substrate-free HfO₂ film with a thickness of 6 cation layers, cut parallel to the (100) plane of the polar Pca21 crystal, polar axis along c, 1×2 cell, no passivation, 1 Hf replaced by Al with 1 interstitial H per 51 Å² cell, dopants in the first cation layer by r²SCAN+rVV10 (remark: not checked against measurements; the doped film is only metastable) → mean change on doping in the bond vectors of cation layer 1 (counted from the face near the dopants) 0.36 Å, mean change on doping in the bond vectors of cation layer 2 (counted from the face near the dopants) 0.18 Å, mean change on doping in the bond vectors of cation layer 3 (counted from the face near the dopants) 0.06 Å, mean change on doping in the bond vectors of cation layer 4 (counted from the face near the dopants) 0.03 Å, mean change on doping in the bond vectors of cation layer 5 (counted from the face near the dopants) 0.02 Å, mean change on doping in the bond vectors of cation layer 6 (counted from the face near the dopants) 0.01 Å